compound & case & theory & remark & result \\
\hline
conversion of Mo(PF3)6(g) + 2 O3(g) into elemental Mo(s) + 6 POF3(g) & - & rev-vdW-DF2 & this method missed its lab check, putting depositions too far uphill & electronic reaction energy -16.19 eV; reaction free energy with each gas at 1 bar (200 °C) -18.20 eV; reaction free energy with each gas at 1 bar (300 °C) -18.61 eV; reaction free energy with each gas at 1 bar (400 °C) -19.00 eV \\
Si(111) with a single hydrogen atom chemisorbed on each first-layer silicon atom & etch step (*Si)Ge(OH)3 + HCl(g) → *SiH + GeCl(OH)3(g) (HCl breaking the last Ge-Si back bond), 1.15 nm² supercell & HSE06-D3(BJ)//r2SCAN+rVV10 & not checked against measurements & adsorption energy before reaction (negative if bound) -0.44 eV; reaction energy (from the separated reactants to the separated products) 0.05 eV; reaction energy (from the separated reactants to the adsorbed products, before desorption) -0.32 eV; desorption energy of the gaseous product 0.36 eV \\
polar orthorhombic (Pca21) ZrO2 with Ca on 3.12% of the cation sites and compensating vacancies on 1.56% of the O sites & (111) film at 0% biaxial strain, one quasi-random Zr31CaO63 cell, single domain, axis 1 the long one and 3 along the polarization as counted from fluorite & r2SCAN+rVV10 & not checked against measurements & elastic constant C11 361 GPa; elastic constant C22 374 GPa; elastic constant C33 369 GPa; elastic constant C23 124 GPa; elastic constant C13 113 GPa; elastic constant C12 144 GPa \\
substitutional N at the O site in orthorhombic Hf0.5Zr0.5O2 between TiN(111) electrodes with an excess of 5.6 O per nm² & host: orthorhombic Hf0.5Zr0.5O2, site coordination: 2 Hf + 1 Zr, distance from electrode surface plane: 6.3 Å at interface 1, density: 6.3×10¹³ cm⁻² & r2SCAN meta-GGA & one site in one model; the defect moves or rebonds away from this site & number of Bader electrons that the electrode gains from the defect -0.37; Bader charge of the N atom -1.71 e; length of the N atom's shortest bond, to Zr 2.08 Å \\